the reaction Rh(acac)(CO)2* → Rh(CH3C(O)CHC(CH2)O)(CO)2* + H* on Rh(211) precovered with 11.2 H per nm², 1.78 nm² cell, acac: acetylacetonate; harmonic transition-state theory on RPBE//rev-vdW-DF2 (remark: the barrier may be too high, as the path starts above the reactants' lowest state; may be too fast, as any rise to the separated fragments isn't counted); log10 of the forward rate constant in s⁻¹ (200 °C): 2.1; log10 of the forward rate constant in s⁻¹ (300 °C): 3.9; log10 of the forward rate constant in s⁻¹ (400 °C): 5.1; log10 of the reaction probability per collision from the gas (300 °C, if the layer doesn't block it): -11.7
formation of NH₂* and H* from NH₃* on the Ir(111) slab with Cp preadsorbed at a surface density of 1.9 nm⁻², slab area 1.61 × 10⁻¹⁴ cm² per cell; harmonic transition-state theory on r²SCAN+rVV10//rev-vdW-DF2 (remark: the same calculation in rev-vdW-DF2 missed its lab check on clean surfaces' barriers; the layer has a lower arrangement that the search missed); log10 of the forward rate constant in s⁻¹ (200 °C): 1.5; log10 of the forward rate constant in s⁻¹ (300 °C): 3.4; log10 of the forward rate constant in s⁻¹ (400 °C): 4.8
the reaction Hf(NH)Br3* → Hf(HBr)NBr2* on Hf/N-terminated HfN(100); harmonic transition-state theory on optB88-vdW//rev-vdW-DF2 (remark: the same calculation in rev-vdW-DF2 missed its lab check on barriers); log10 of the forward rate constant in s⁻¹ (200 °C): -20.3; log10 of the forward rate constant in s⁻¹ (300 °C): -14.3; log10 of the forward rate constant in s⁻¹ (400 °C): -10.1; log10 of the backward rate constant in s⁻¹ (300 °C): 11.7
conversion of Ta(CH₃O)₅(NH)* to Ta(CH₃OH)(CH₃O)₄N* on N-terminated ε-TaN(10-11); harmonic transition-state theory on optB88-vdW//rev-vdW-DF2 (remark: the same calculation in rev-vdW-DF2 missed its lab check on barriers); log10 of the forward rate constant in s⁻¹ (200 °C): 1.6; log10 of the forward rate constant in s⁻¹ (300 °C): 3.6; log10 of the forward rate constant in s⁻¹ (400 °C): 5.1; log10 of the backward rate constant in s⁻¹ (300 °C): 10.0
dissociation of adsorbed SiI₃N(CH₃)₂ into adsorbed SiI₂N(CH₃)₂ and adsorbed I on the Si-terminated (021) surface of ZrSi₂ (c < a < b setting); harmonic transition-state theory on rev-vdW-DF2 (remark: this method missed its lab check on barriers); log10 of the forward rate constant in s⁻¹ (200 °C): 12.1; log10 of the forward rate constant in s⁻¹ (300 °C): 12.1; log10 of the forward rate constant in s⁻¹ (400 °C): 12.2; log10 of the backward rate constant in s⁻¹ (300 °C, per site at unit coverages): -2.5; log10 of the reaction probability per collision from the gas (300 °C): 0.0
HCO(ads) → CH(ads) + O(ads) on C54-TiSi₂(131) (Si/Ti termination, a < b < c); harmonic transition-state theory on rev-vdW-DF2 (remark: this method missed its lab check on barriers); log10 of the forward rate constant in s⁻¹ (200 °C): 4.1; log10 of the forward rate constant in s⁻¹ (300 °C): 5.7; log10 of the forward rate constant in s⁻¹ (400 °C): 6.8; log10 of the backward rate constant in s⁻¹ (300 °C, per site at unit coverages): -7.6
cleavage of fluorine from surface-bound AlFI₂, with AlI₂ and F both staying adsorbed, on NiAl(100) terminated by aluminum; harmonic transition-state theory on rev-vdW-DF2 (remark: this method missed its lab check on barriers); log10 of the forward rate constant in s⁻¹ (200 °C): 7.8; log10 of the forward rate constant in s⁻¹ (300 °C): 8.6; log10 of the forward rate constant in s⁻¹ (400 °C): 9.2; log10 of the reaction probability per collision from the gas (300 °C): 0.0
reaction Zr(Cp)* → Zr(cyclo[CCHCHCHCH])* + H* on Al-terminated D023-ZrAl3(110); harmonic transition-state theory on rev-vdW-DF2 (remark: this method missed its lab check on barriers); log10 of the forward rate constant in s⁻¹ (200 °C): -4.6; log10 of the forward rate constant in s⁻¹ (300 °C): -1.7; log10 of the forward rate constant in s⁻¹ (400 °C): 0.4; log10 of the backward rate constant in s⁻¹ (300 °C, per site at unit coverages): 2.9